Computed values

crystal & symmetry & system & theory & remark & result \\
\hline
Ga₈CuAg₇Te₈S₈ & P1 & - & HSEsol & - & atomic volume 24.6 Å³ per atom \\
ZrSb & Cmcm & - & r²SCAN & the magnetic order is undecided & largest site-resolved magnetic moment 0.08 μ_B; saturation magnetisation μ_0M_s 0.03 T; absolute value of the spin polarization at EF 29 %; energy gain of the FM state over the most stable alternative spin configuration 0.0 meV per magnetic atom \\
chalcopyrite SnCdSb₂ & - & - & r²SCAN+rVV10 & - & net magnetization 0.00 μ_B/atom \\
Ti₂NaO₄ & Pnma & (001) face & RPBE & - & energy of hydrogen adsorption with the revised Perdew–Burke–Ernzerhof (RPBE) functional 0.039 eV \\
ZrIn₁₆Sc₁₅S₄₈ & P1 & - & r²SCAN+rVV10 & - & formation energy -1.42 eV per atom \\
Mn₅Cu₂NdO₁₂ & Immm & - & r²SCAN & - & shear modulus of elasticity 102 GPa; E-modulus 266 GPa \\
Pt₂Ca₃Si₂ & Pbcm & (111) face & r²SCAN & - & E_vac − EF 2.73 eV \\
PbAg₂O₂ & C2/c & - & HSE & - & calculated VBM–CBM gap 2.47 eV \\